Computed values

Q: What does r2SCAN+rVV10 give for the reaction [C2H3O2]* + MoCl5 → Cl* + [C2H3O2]MoCl4* at a full inhibitor layer of acetic acid (bound by AcOH + OH* → C2H3O2* + H2O; 4.5 per nm²) on hydroxylated m-ZrO2(-111) with 4.5 bridging OH/nm² (cell footprint 1.33 nm²) (remark: an unconfirmed saddle; other bonds change too)?
A: The transition-state Bader charge of the reacting Zr atom is 2.67 e, the transition-state Bader charge of the reacting O atom is -1.17 e, the transition-state Bader charge of the reacting Mo atom is 2.25 e and the transition-state Bader charge of the reacting Cl atom is -0.64 e.